First-principles data

With DFT-r2SCAN, we obtain for the (101) surface of ZrTaOs (Imma) a surface energy of 2.72 J/m2. With DFT-r2SCAN, we obtain for MgPt2Ge (Cmcm) a bulk modulus of 146 GPa. With DFT-HSE06, we obtain for Mg2MnNb2O8 (C2/c) a theoretical least direct gap of 3.64 eV. Calculations on MgHgSnSe4 (I-4) with DFT-HSE06 yield a theoretical band gap of 1.70 eV. Calculations on CaNb2O6 (Pbcn) with DD-RSH-CAM with spin-orbit coupling yield a theoretical band gap of 6.58 eV. With r2SCAN+rVV10, we obtain for Ba2Sn3Sb6 (Pnma) a shear modulus of 22 GPa and a Young's modulus of 54 GPa. Calculations on Ba7Sr8Pd(O2)16 (P1) with r2SCAN0 yield a volume of 15.3 Å³/atom. With DFT-r2SCAN, we obtain for the V_Au⁰ defect in BaAu2Sb2 (P21/m) a change of the net moment by a vacancy of 0.00 μB.